DFT results

[HSE] Ta6Ru5Rh (C2/m), (100) surface, 18.7 Å film (remark: doubtful: it includes the strain energy of another functional's geometry): specific surface energy = 3.2 J m-2
[SevenNet-0 (machine-learned potential)] Al1 Ga2 Li3 O6 (C2/m): volume per atom = 9 Å³/atom
[GGA-PBEsol] InGa4Bi (P6/mmm), (11-20) surface, 7.1 Å film (remark: doubtful): near-Fermi-level density of states (DOS, window half-width ≈ 0.2 eV) = 0.412 states/eV per atom
[GGA-PBEsol] chalcopyrite CuBSe2, Al dopant on a Cu site, 1 of 10 replaced (remark: doubtful: the moment doesn't fit the electron count, so bands are partly filled on this k-mesh): calculated widest band gap in the vicinity of the Fermi level = 1.014 eV, calculated gap between the highest occupied and lowest unoccupied levels = 0.000 eV
[GGA-PBEsol] Fe4 Ni5 Pd4, (100)-cut slab, thickness ≈ 9 Å, indices referred to the ordered cell, Mn substituted for the outermost Fe: workfunction = 4.5 eV
[DFT-LDA] Co2 Cu3 Ni2 (R-3m), Pt dopant on a Ni site, 25% Pt doping: near-Fermi-level density of states (DOS, window half-width ≈ 0.4 eV) = 0.940 states/eV per atom, near-EF spin polarization = -55.98 %, net magnetic moment of the simulation cell (spin only) = 8.264 μ_B, max. atomic spin moment ms = 1.590 μ_B
[HSE] Au5SnAs2 (Immm): heat of formation = 0.1 eV per atom
[r²SCAN] Cd2 Mg2 S3 Te1 (R3m), I dopant on a Te site, 1 of 4 replaced (remark: doubtful): ΔE_sub = 0.8 eV
[r2SCAN+rVV10] Al5 Cu1 Ir1 Ni3(110) surface (P4mm), 6.2 Å thick film: specific surface energy = 1.9 J m-2
[DFT-LDA] Ge3 Si3 Ta2 Ti1(001) surface (C2), 6.7 Å thick film: near-Fermi-level density of states (DOS, window half-width ≈ 0.2 eV) = 0.935 states/eV per atom
[HSE12] Fe4 Ge2 Lu1(100) surface (P42/mnm), 3.5 Å thick film (remark: doubtful): workfunction = 4.4 eV
[r²SCAN] La1 O12 Sc4 Y3 (Pm), Hf dopant on a Sc site (site 1 of 2), 1 of 8 replaced: a = 5.504 Å, lattice constant b = 7.961 Å, cell length c = 5.755 Å, average distance from the dopant site to its 6 nearest neighbors = 2.086 Å, volume change per atom = 0.620 %